Computed values

F on O's site in InGaZnO4 (P2/m) (Ga and Zn ordered in rows, charge +1, on the O site with 1 Zn at 1.98 Å and 3 In at 2.15 to 2.17 Å, atom: O with 1 Zn at 2.02 Å and 3 In at 2.13 to 2.19 Å, 2.8 Å from the defect) was studied in r²SCAN ΔSCF (remark: such values missed their lab check), where its O 1s BE shift referenced to the same crystallographic site in the pristine host equals 0.58 eV, its O 1s core-level shift with respect to the site-averaged pristine bulk value equals 0.35 eV, its initial-state term of ΔEB(O 1s) (defective minus perfect crystal, same site) equals 0.59 eV and its screening contribution to the O 1s binding-energy shift with respect to the corresponding site in the pristine crystal equals -0.01 eV.